{"formula": "rutile VO2", "sg": "P42/mnm", "case": "started as P21/c", "xc": "MS2", "remark": "doubtful: it includes the strain energy of another functional's geometry", "energy relative to the I4/mmm phase [meV/atom]": -35.06}